First-principles data

When Pt₂WTa₅ (space group P4̄m2, tetragonal) is calculated with PET-OMAD-S (machine-learned potential), the bulk modulus is 236 GPa. When In3SbS6 (space group P21/m) is calculated with DFT (PBEsol), the bulk modulus is 30 GPa. We ran PET-OMAD-S (machine-learned potential) on Au₃RuLa₄ (space group Pmm2, orthorhombic) (remark: doubtful: it relaxed to a cell whose proportions differ from the given one's by over 8%) and found that its bulk modulus is 68 GPa. We ran DFT (PBEsol) on Ir4BiAs3S4 (space group R3) and found that its bulk modulus is 175 GPa. When Mg₂GeSi₂O₈ (space group C2/m, monoclinic) is calculated with MACE-MPA-0 (machine-learned potential), the bulk modulus is 116 GPa. When Ni₂Co₃Fe (space group P1̄, triclinic) is calculated with EAM (force field), the bulk modulus is 168 GPa. When GaAl₅AsP₅ (space group R3, rhombohedral) is calculated with PET-MAD-S 1.6+D3(BJ) (machine-learned potential), the bulk modulus is 81 GPa. When MgCa₂PAs (space group Cmc2₁, orthorhombic) is calculated with PET-MAD-S 1.6 (machine-learned potential), the bulk modulus is 49 GPa. When AgAuMgSr (space group R3m, rhombohedral) is calculated with DFT (PBEsol), the bulk modulus is 44 GPa. When Zn₆Ru (space group Fm3̄m, cubic) is calculated with DFT (PBEsol), the bulk modulus is 123 GPa. We ran HISS on PdPt₃CaB (space group P6/mmm, hexagonal) and found that its bulk modulus is 161 GPa. We ran PET-OMat-S+D3(BJ) (machine-learned potential) on Pt₃SnS₄Se₄ (space group Cm, monoclinic) and found that its bulk modulus is 47 GPa. When GaInSc₅N₇ (space group R3m, rhombohedral) is calculated with MACE-MPA-0 (machine-learned potential), the bulk modulus is 190 GPa. When Al₃IrRu₂Sc₃ (space group P6̄2m, hexagonal) is calculated with DFT (PBEsol), the bulk modulus is 138 GPa. When AuCuIn4 (space group P4/mmm) is calculated with DFT (PBEsol), the bulk modulus is 70 GPa. We ran DFT (PBEsol) on NiCoIr₂ (space group I4̄m2, tetragonal) and found that its bulk modulus is 327 GPa. We ran PET-OMat-S (machine-learned potential) on Rb₃CsSe₁₂ (space group P1, triclinic) and found that its bulk modulus is 8 GPa. When CoNi2Ga6 (space group P-3m1) is calculated with DFT (PBEsol), the bulk modulus is 124 GPa. When Au₆LuY (space group Pmm2, orthorhombic) is calculated with DFT (PBEsol), the bulk modulus is 130 GPa. When Zn₃Pt₃Sc₂Zr (space group Amm2, orthorhombic) is calculated with hybrid DFT (HSE06), the bulk modulus is 119 GPa. We ran DFT (PBEsol) on Sr2Ir2Sn (space group C2/c) and found that its bulk modulus is 79 GPa. We ran DFT (PBEsol) on Ni6Zn2N (space group Fm-3m) and found that its bulk modulus is 210 GPa. When PtBaTe (space group Cmcm, orthorhombic) is calculated with PET-MAD-S 1.6+D3(BJ) (machine-learned potential), the bulk modulus is 63 GPa. When Ti₇C₂N₅ (space group C2/m, monoclinic) is calculated with SevenNet-0 (machine-learned potential), the bulk modulus is 286 GPa. We ran DFT (r2SCAN) on Al₆Co₆VNb₄TaLi₆ (space group P1, triclinic) and found that its bulk modulus is 138 GPa. When BiNbTiZr₅ (space group Amm2, orthorhombic) is calculated with DFT (r2SCAN), the bulk modulus is 100 GPa. We ran PET-OMAD-S (machine-learned potential) on Pd₂ZrBaSb₂ (space group P3̄m1, trigonal) and found that its bulk modulus is 74 GPa. When Mo₃S₄Te₂ (space group Cm, monoclinic) is calculated with r2SCAN+rVV10, the bulk modulus is 50 GPa. We ran DFT (PBEsol) on NiSrBaF₆ (space group P3m1, trigonal) and found that its bulk modulus is 82 GPa. We ran PET-OMAD-S (machine-learned potential) on Al₂Mo₃W₃ (space group Pmm2, orthorhombic) and found that its bulk modulus is 239 GPa. When La₂PAs (space group R3̄m, rhombohedral) is calculated with PET-OMat-S (machine-learned potential), the bulk modulus is 67 GPa. When MoRuIr6Co4 (space group P-1) is calculated with DFT (PBEsol), the bulk modulus is 314 GPa.